DFT results

Within PBE+U+D3(BJ), orthorhombic CdZnTeSe (Pmm2) is found to have a largest normal-mode wavenumber at the simulation cell's Brillouin-zone center of 191.6 cm^-1.

Within PBE+D3(BJ), monoclinic BiBr (C2/m) is found to have a largest normal-mode wavenumber at the simulation cell's Brillouin-zone center of 146.9 cm^-1.

Within PET-MAD-S 1.6 (machine-learned potential), cubic LiNa$_{3}$F$_{4}$ (Pm$\bar{3}$m) is found to have a largest normal-mode wavenumber at the simulation cell's Brillouin-zone center of 354.2 cm^-1.

Within PET-MAD-S 1.6 (machine-learned potential), Zn2SeTe (P3m1) is found to have a largest normal-mode wavenumber at the simulation cell's Brillouin-zone center of 212.6 cm^-1.

Within LDA, rhombohedral Ag$_{3}$CuO$_{2}$ (R$\bar{3}$m) is found to have a largest normal-mode wavenumber at the simulation cell's Brillouin-zone center of 682.2 cm^-1 and a mixing enthalpy with respect to Pn$\bar{3}$m Cu$_{2}$O and Pn$\bar{3}$m Ag$_{2}$O of -22.90 meV per atom.

Within SevenNet-0 (machine-learned potential), SnGeF4 (C2221) is found to have a largest normal-mode wavenumber at the simulation cell's Brillouin-zone center of 472.0 cm^-1 and a mixing enthalpy with respect to P41212 SnF$_{2}$ and P41212 GeF$_{2}$ of -3.796 meV per atom.

Within PBEsol, cubic Li$_{7}$NaO$_{4}$ (P$\bar{4}$3m) is found to have a largest normal-mode wavenumber at the simulation cell's Brillouin-zone center of 664.5 cm^-1 and a mixing enthalpy with respect to Fm$\bar{3}$m Na$_{2}$O and Fm$\bar{3}$m Li$_{2}$O of 63.51 meV per atom.

Within r2SCAN, cubic K$_{3}$SbS$_{4}$ (I$\bar{4}$3m) is found to have a largest normal-mode wavenumber at the simulation cell's Brillouin-zone center of 357.5 cm^-1.